First-principles data

[DFT (r2SCAN)] amorphous In-Ga-O with In:Ga = 1:5, Ga atom (bonded to 5 O; 2.71 Å from the defect) at interstitial H (charge -1; as a hydroxyl; nearest metals Ga at 2.6 Å, Ga at 2.6 Å, Ga at 2.7 Å, Ga at 2.8 Å and Ga at 3.0 Å) (remark: not checked against measurements; a learned potential made the glass; metals trap two of the electrons, and in HSE06 such forms are almost never as stable as charge +1; includes a lasting rearrangement of the glass; without the cell's charged background, about 0.2 eV higher per unit of positive charge; with the core hole its sign may differ): initial-state ΔBE(Ga 1s) vs. the Ga mean in the defect-free film = -0.12 eV, initial-state Ga 1s core-level binding energy shift relative to the same atom in the defect-free structure = 0.30 eV